[HSE06-D3(BJ)//r2SCAN+rVV10] a-SiO2 with an OH site density of 4.1 sites/nm², reaction O-[C4H12NSi]* + Ru(EtCp)(NC4H4) → O-Ru(NC4H4)* + [C4H12NSi]EtCp (Ru(EtCp)(NC4H4) = (ethylcyclopentadienyl)(pyrrolyl)ruthenium) at a full inhibitor layer of bis(dimethylamino)dimethylsilane (bound by SiMe2(NMe2)2 + H* → SiC4H12N* + C2H7N; 2.1 per nm²), surface cell area 1.45 nm² (remark: not checked against measurements; one patch of a glass that a learned potential made; the slab has a lower form): reaction energy (from the separated reactants to the adsorbed products) = 2.84 eV, reaction energy (from the separated reactants to the separated products) = 3.69 eV
[rev-vdW-DF2] Ta in place of one Pd atom in the top plane of the Pd(100) surface (remark: this method missed its lab check on pure metals): substitution energy (Ta taken from solid Ta, Pd returned to solid Pd) = -2.04 eV, segregation energy (from the like site 3.9 Å deep, negative if this site is favored) = 1.10 eV
[rev-vdW-DF2] the reaction C2H5* → CH3* + CH2* on Ru(10-15) (remark: this method missed its lab check): activation barrier from the adsorbed reactant = 1.01 eV
[rev-vdW-DF2] the reaction BO* → B* + O* on Rh(111) (remark: this method missed its lab check): activation barrier from the adsorbed reactant = 2.23 eV
[r2SCAN+rVV10//rev-vdW-DF2] *AlI → *Al + *I on the mixed Al/Rh-terminated RhAl(110) surface (remark: the same calculation in rev-vdW-DF2 missed its lab check): activation barrier from the adsorbed reactant = 0.50 eV, energy of the transition state relative to the gas-phase reactant = -3.12 eV
[RPBE ΔSCF on r2SCAN+rVV10 geometries] bare, unpassivated (001) surface of the C54 polymorph of TiSi2, surface Ti atom (bonded to 8 Si, and to O of the adsorbate; level with the adsorbate-free surface's top heavy atom) beside intact adsorbed H2O2, coverage 0.64 × 10¹⁴ cm⁻² (remark: its lab check passed, but had no case like this; the thin slab distorts; the surface is metastable, as it has a lower form; its calibration, in a metal, may not carry over; at best metastable, as a reacted form is lower): core-level Ti 2p3/2 binding energy (from the Fermi level, calibrated to one measured line) = 453.96 eV
[r2SCAN+rVV10] 2×1-reconstructed (100) face of silicon with each row consisting of identically oriented NH2–Si–Si–H dimers, band of the wag of NH2 bonded to Si (mixed with the Si-N stretch of NH2 bonded to Si; 2 modes per cell) at the reacting site after the step N-H* + HfCl4 → N-HfCl3* + HCl, 1.2 nm² surface cell (remark: the product may have lower forms): harmonic wavenumber (intensity-weighted mean) = 481 cm-1, harmonic wavenumber with D in place of H = 387 cm-1
[RPBE on rescaled r2SCAN geometries] Cu [#225], diffusion of interstitial Ar, stable configuration: substitutional Ar on the Cu sublattice plus the ejected Cu atom (remark: not checked against measurements; the small cell strains the interstitial, raising its energy; the small cell strains the saddle, raising its energy; reaching this path from the most stable site may cost more): migration barrier for diffusion in three dimensions (without zero-point energy) = 0.53 eV, migration barrier for diffusion in three dimensions (with zero-point energy from r2SCAN) = 0.53 eV
[r2SCAN+rVV10] non-crystalline Si3N4 with 4.3 surface NH2 and 4.3 surface NH per square nanometer, reaction RuO4 → RuO4* (in which the surface's Si-N bond parts) at a full inhibitor layer of butyltrihydroxysilane (bound by Si(nBu)(OH)3 + NH2* → SiC4H11O3* + NH3; 3.4 per nm²), less one molecule per cell,, surface cell area 1.16 nm² (remark: not checked against measurements; a structure isn't fully relaxed; from a constrained structure, not a true saddle; its edge-sharing tetrahedra may be unusually reactive; one patch of a glass that a learned potential made; other bonds change too; the reference layer relaxed to a lower form; the slab has a lower form): transition-state energy (relative to the separated reactants) = 3.46 eV, activation barrier (from the adsorbed state) = 4.30 eV, shift of the transition-state energy by the inhibitor (inhibited less uninhibited surface, each at its best site) = 3.06 eV
[DLPNO-CCSD(T)/CBS//B3LYP-D4 plus ωB97M-V/SMD solvation] the aqueous cleavage of the Si-H bond of Si(SiH3)3-H (a cluster model of silicon) by HF2⁻, 3 further explicit waters, etchant at 1 mol/L, associative path (remark: this method missed its lab check): Gibbs energy of the reactant complex relative to the separated reactants (25 °C) = 31.4 kJ/mol, Gibbs energy of the first transition state relative to the separated reactants (Si-F forms and 2 H transfers, 25 °C) = 86.1 kJ/mol, Gibbs energy of the intermediate relative to the separated reactants (adduct, 25 °C) = 75.8 kJ/mol, Gibbs energy of the second transition state relative to the separated reactants (Si-H breaks and H transfer, 25 °C) = 95.5 kJ/mol, Gibbs energy of the product complex relative to the separated reactants (25 °C) = -21.7 kJ/mol
[HSE] interstitial O in amorphous InGaZnO4 (cooled at 3 K/ps), at a site where it rests at charge 0 as a peroxide ion, with O bonded to Zn at 1.97 Å, Ga at 2.11 Å, In at 2.29 Å, and O bonded to Zn at 2.08 Å, Zn at 2.14 Å (remark: a learned potential made the glass; not checked against measurements, and a related check on crystals missed; a single hole may be bound too weakly; one site in one model; includes a lasting rearrangement of the glass): transition level below conduction band (0/-1) = 0.81 eV, transition level above valence band (0/-1) = 1.77 eV
[transition-state theory on optB88-vdW//r2SCAN+rVV10 (no better than guessing on published processes)] bare TiN(100) compared with a-Si3N4 terminated by 4.3 NH2 and 4.3 NH groups per nm², initial uptake of (2,4-dimethylpentadienyl)(ethylcyclopentadienyl)ruthenium after the inhibitor ethanol (100 Pa; a layer with a one-molecule gap in each cell wherever it stays), precursor partial pressure 10 Pa (remark: r2SCAN+rVV10 missed its lab check on sticking probabilities; first steps on ideal surfaces, not a film's selectivity; one patch of a glass that a learned potential made; the limits are for a further step that takes 1 s or no time; the slab has a lower form; this approach missed its lab check on selectivity; uptake on Si3N4 is rough; uptake on TiN(100) is rough): lower limit of log10 of the uptake rate on TiN(100) over that on Si3N4 (150 °C) = -40.2, upper limit of log10 of the uptake rate on TiN(100) over that on Si3N4 (150 °C) = -32.2
[r2SCAN+rVV10//rev-vdW-DF2] NH2N* → NH2* + N* on Ir(111) (remark: not checked against measurements): reaction energy (each species adsorbed separately) = -1.24 eV
[r2SCAN+rVV10] AlMe2(OiPr) adsorbed on bare bixbyite In2O3(111), adsorbed without dissociation, 0.56/nm² (remark: at best metastable, as a reacted form is lower in r2SCAN+rVV10): net Bader charge on the adsorbate = 0.09 e, vacuum level shift on adsorption = 0.08 eV
[harmonic transition-state theory on RPBE//rev-vdW-DF2] reaction TaH2(Cp)* → TaH(Cp)* + H* on Si-terminated TaSi2(10-12): log10 of the backward rate constant in s⁻¹ (300 °C, per site at unit coverages) = 9.7
[ωB97X-D3(BJ)] gaseous Al(NCO), name: (isocyanato)aluminium: Hirshfeld charge on the Al atom = 0.33 e, Hirshfeld charge on the isocyanato ligand = -0.33 e
[HSE] +2 charge state of the peroxide created when holes self-trap in amorphous Ga2O3, VBM-site average, EF = E_CBM, vs. defect-free film (remark: a learned potential made the glass; not checked against measurements, and a related check on crystals missed): formation energy (charge +2) = 4.85 eV
[RPBE//rev-vdW-DF2] N2(ads) → 2 N(ads) on Mo(110) covered with 5.3 CN nm⁻², supercell area of 1.12 nm² (remark: the layer rearranges into a higher form than its reference, and a lower one may exist; the reactant is unbound in this method, so this means little): activation barrier from the adsorbed reactant = 0.79 eV
[r2SCAN+rVV10] wz-ZnO, single-domain (0001) epitaxial film, -3% in-plane biaxial strain (remark: not checked against measurements): elastic constant C11 = 215 GPa, elastic constant C12 = 143 GPa, elastic constant C13 = 134 GPa, elastic constant C33 = 290 GPa, elastic constant C44 = 29 GPa
[B2GP-PLYP-D3(BJ)//ωB97X-D3(BJ)] gaseous TaH2F, name: fluorodihydridotantalum (remark: not checked against measurements; a ground state's spin is unsure): adiabatic electron affinity = 0.56 eV, anion vertical detachment energy = 0.93 eV
[harmonic transition-state theory on optB88-vdW//rev-vdW-DF2] *C2H5 → *CH3CH + *H on NiSi2(111) (Si-terminated) (remark: the same calculation in rev-vdW-DF2 missed its lab check on barriers): log10 of the forward rate constant in s⁻¹ (200 °C) = -5.6, log10 of the forward rate constant in s⁻¹ (300 °C) = -2.4, log10 of the forward rate constant in s⁻¹ (400 °C) = -0.2, log10 of the backward rate constant in s⁻¹ (300 °C, per site at unit coverages) = 6.2
[PBEsol on rescaled r2SCAN geometries] Al [#225], B in an interstitial position, minimum-energy position, 6 Al around B, α-B (rhombohedral) as the B source (remark: the same calculation in r2SCAN missed its lab check on heats of solution): solution energy (without zero-point energy) = 1.51 eV
[r²SCAN] oxygen at the coincidence-lattice interface between the (001) faces of W and TiN, 1 solute per 0.80 nm², 8:9 surface unit cell match, twist angle 45°, TiN strain -0.2% and -0.2% (remark: not checked against measurements; an idealized interface, with no sites tried inside the TiN): free-surface segregation energy from an interstitial site in bulk W (negative if bound) (solute on the TiN fracture surface) = -3.99 eV
[r²SCAN] amorphous InGaZnO_x (In/Ga/Zn molar ratio 2/2/1), In atom (bonded to 6 O; 3.89 Å from the defect) at interstitial H (charge -1; as H on metal; nearest metals In at 1.8 Å, In at 1.9 Å, Ga at 2.7 Å, Ga at 3.2 Å and In at 3.4 Å) (remark: such values missed their lab check, which had only other elements; a learned potential made the glass; usually not the lowest form at this charge; the sign means little, as η is near 1): quadrupole coupling C_Q of ¹¹⁵In = 154 MHz, field-gradient asymmetry η = 0.98